DFT-r2SCAN predicts that Mo4Nd2TlLiO16 (space group No. 15) has a number of electrons in occupied 4d states per Mo atom of 3.4, a centre of gravity of the occupied Mo 4d states with respect to the top of the valence band of -4.46 eV, a number of electrons in occupied 2p states per O atom of 4.8 and a centre of gravity of the occupied O 2p states with respect to the top of the valence band of -2.75 eV.
r2SCAN+rVV10 predicts that Ca2Sb (space group I4/mmm) has a dE_g/dP of -35.3 meV/GPa, a theoretical hydrostatic deformation potential of the gap (dE_g/dlnV) of 1.36 eV, a theoretical volume deformation potential of the minimum direct band gap of 2.09 eV and a bulk modulus −V(∂P/∂V) of 38.5 GPa.
DFT-r2SCAN predicts that Ga2Ir2CoMnTi2 (space group No. 115) has an average QTAIM atomic volume of Ti of 9.2 Å^3, an average QTAIM atomic volume of Mn of 12.2 Å^3, an average QTAIM atomic volume of Co of 12.5 Å^3, an average QTAIM atomic volume of Ir of 21.8 Å^3 and an average QTAIM atomic volume of Ga of 12.5 Å^3.
DFT-r2SCAN predicts that Zn2Au3Ca2 (space group No. 12) has a density of states at the Fermi level with spin-orbit coupling of 0.46 per eV per atom.
DFT-r2SCAN gives UK2O2Se2 (space group No. 12) an electron effective mass along the b axis of 3.5 mₑ.
DFT-r2SCAN predicts that stannite-type SnMnCu2Se4 has a m_h* (ab plane) of 1.1 mₑ and a c-axis hole effective mass of 0.91 mₑ.
DFT-r2SCAN gives Zn2Co2La7 (space group No. 65) a number of electrons in occupied 3d states per Zn atom of 10 and an occupied Zn 3d band center relative to the Fermi level of -7.01 eV.
r2SCAN+U+rVV10 gives VInK2Cl6 (space group No. 2) a V/N of 27.7 Å3/atom.
DFT-r2SCAN gives Ba4MgAu (space group P21/m) a V/N of 46.2 Å3/atom.
DFT-r2SCAN gives Y4N3F (space group No. 65) a resistivity–mean free path product along the worst axis of 20.2 ×10⁻¹⁶ Ω m².
DFT-r2SCAN gives Li2HfN2 (space group P-3m1) a density-of-states mass of conduction electrons of 2.8 mₑ, an effective conduction band density of states (300 K) of 1.2e+20 per cm³, an energy difference between the first and second conduction bands of 2.62 eV, a valence-band hole effective mass of 0.59 mₑ, a valence-band density-of-states effective mass of 1.4 mₑ and an effective density of states at the valence band edge at 300 K of 4.1e+19 per cm³.
DFT-r2SCAN predicts that InPd2Tb2 (space group No. 127) has a number of electrons in occupied 5p states per In atom of 2.3 and an occupied In 5p band center relative to the Fermi level of -2.17 eV.
DFT-r2SCAN predicts that Sc5AlSn3 (space group P63/mcm) has a formation energy from the elements of -0.66 eV per atom.
DFT-r2SCAN gives Pt4SrGe2 (space group No. 136) a shear modulus G of 53.5 GPa, a Young's modulus of 144 GPa, a Poisson's ratio ν of 0.35, a ρ of 13.5 g/cc, a bulk modulus −V(∂P/∂V) of 159 GPa and a universal anisotropy index A^U of 0.22.
r2SCAN+rVV10 predicts that C18H18N2O6 (space group No. 2) has an electric field gradient V_zz at N of -7.96 ×10²¹ V/m², a η_Q(N) of 0.28, a magnitude of e²qQ/h at the N site of 3.93 MHz and a highest N NQR frequency of 3.23 MHz.
DFT-r2SCAN predicts that ZnTa (space group No. 123) has a minimum Ta–Zn interatomic distance of 2.76 Å and a shortest Ta–Ta distance of 2.79 Å.